Computed values

Within PBEsol, Rb2Pd3Se4 (space group No. 69) (using the Cs2Pd3Se4 cell parameters) is found to have a lowest zone-centre optic mode frequency (negative when imaginary) of 39.22 cm^-1.
Rb2KPdCl2F4 (space group No. 87) was studied in HSE06, where its ΔE_f equals -1.97 eV atom⁻¹.
Within PBEsol, Nb4Rh4SbAs3 (space group No. 215) is found to have an atomic volume of 17.8 Å³ per atom.
MgHgSe2 (space group Pmn21) was studied in PBEsol, where its lowest zone-centre optic mode frequency (negative when imaginary) equals 22.22 cm^-1.
Within r2SCAN, ScPOTeSe2 (space group No. 1) (remark: without LO-TO splitting) is found to have a maximum zone-center phonon frequency (no LO-TO splitting) of 943 cm^-1.
Within PBEsol, BaMgAg (space group No. 129) is found to have a bulk elastic modulus of 25 GPa.
Cu2CdSiSTe2Se (space group No. 8) (under +2.4% shear between [100] and [010]) was studied in HSE06, where its theoretical E_g^dir equals 1.266 eV, its strain energy equals 0.712 meV/atom and its shearing stress (τ) equals 0.386 GPa.
RbNiH (space group Cmcm) was studied in PBEsol, where its magnetization M equals 0.02 μ_B/atom.
Ru2CuAl (space group No. 47) was studied in r2SCAN, where its atomic volume equals 13.0 Å³ per atom.
AgInGeTe2S2 (space group No. 5) was studied in GW (G0W0 from PBEsol), where its theoretical band gap equals 1.62 eV.
CsHTe (space group No. 11) was studied in r2SCAN, where its mean radius of the first coordination shell around the tellurium site equals 1.667 Å.
K2Ag2ThS4 (space group C2/m) was studied in optB86b-vdW, where its ΔE_f equals -1.31 eV atom⁻¹.